Simulation summary

| Formula | Case | Theory | Closest Ga-In approach in the cell [Å] | Closest In-In approach in the cell [Å] |
|---|---|---|---|---|
| indium gallium arsenide InGaAs2 | Ga recoil, CuAu-ordered zinc blende structure, bonded to 4 As, 144-atom cell at 0 K, kicked about 3° off [001], 55° from pointing at a bonded neighbour, on a line that passes 1.9 Å from the As atom 4.6 Å ahead, one trajectory after a recoil of 14.3 eV | r2SCAN molecular dynamics | 2.89 | 3.19 |